First-principles data

According to HISS + transition-state theory with a kT/h prefactor, a Si dangling bond (backed by three Si, a centre of the Pb family) near the interface of Si2N2O on a Si(001) substrate (0.8 Å into the Si from interface 1, total charge 0, reaction: Si-H + H′2 → Si-H′ + HH′) (remark: one path at one site in one model; the same calculation in HSE06 missed its lab check) has a log₁₀ of the forward reaction rate (s⁻¹) including zero-point energy at 125 °C of -19.5, a log₁₀ of the forward reaction rate (s⁻¹) including zero-point energy at 400 °C of -6.0, a log10(k_reverse [s⁻¹]) at 125 °C, incl. ZPE of -21.1 and a log10(k_reverse [s⁻¹]) at 400 °C, incl. ZPE of -7.0.
At the PBE0-D3(BJ)//ωB97X-D3(BJ) level, dissociative ionization of gaseous GeCl4(NH3) to GeCl4⁺ + NH3 + 2e⁻ by electron impact (remark: not checked against measurements) shows a thermochemical threshold Eth(0 K) of 11.31 eV.
At the DFT-r2SCAN level, an O atom (bonded to 1 In, 1 Ga and 1 Zn at 1.80 to 2.18 Å) in amorphous InGaZnO4 (defect-free, quenched sample 2) (remark: such values missed their lab check; a learned potential made the glass) shows a C_Q (e²qQ/h) of ¹⁷O of 5.60 MHz and an asymmetry parameter η of the electric field gradient tensor of 0.47.
According to BEEF-vdW on rescaled rev-vdW-DF2 geometries, a single Br dopant replacing a host atom 2.2 Å under the Ta(110) surface (remark: the same calculation in rev-vdW-DF2 missed its lab check on pure metals) has a Br-for-Ta substitutional energy with μ(Br) = E(HBr, gas) − ½E(H2, gas) and μ(Ta) = E(solid Ta) per atom of 3.01 eV and an E_segr from a like site at 4.6 Å depth to this site (negative if exothermic) of 0.41 eV.